Calculated properties

HSE gives V2ZrCaO8 (100) (space group I-4m2, #119) (10.5 Å thin film) a calculated E_gap of 4.05 eV.
HISS+SOC predicts that AgMgBaGe2 (space group I-4m2, #119) has a calculated E_gap of 0.00 eV.
HSE predicts that Ni2PdPt2Fe5 (110) (space group P4/mmm, #123) (3.7 Å thin film) has a calculated E_gap of 0.00 eV.
HSE predicts that the (100) surface of TaW4Mo4 (space group I4/mmm) (14.2 Å film) has a calculated E_gap of 0.00 eV.